At the CCSD(T)//ωB97X-D3(BJ) level, the gas-phase dissociative electron attachment e⁻ + TaO(OMe)2 → TaO(OMe)⁻ + OCH3 (remark: not checked against measurements) shows a thermochemical threshold at 0 K of 3.92 eV.
At the HSE06 on r2SCAN geometries level, heavily doped InGaZnO4 (R3m) in which 1.4×10²¹ titanium atoms per cm³ replace 11.1% of the zinc atoms (periodically doped crystal, Ga and Zn segregated by layer, neutral dopants, cell held at the pristine r2SCAN size and shape, no spin-orbit interaction) (remark: not checked against measurements) shows a computed undoped host band gap of 2.995 eV.